RPBE gives the MgV10Cu7(001) surface [#38] (remark: on the MgCu side of (001), C next to Cu, O to Mg) a dissociation barrier of adsorbed CO2 (RPBE) of 0.91 eV and an ETS for CO2 dissociation in RPBE of 0.20 eV.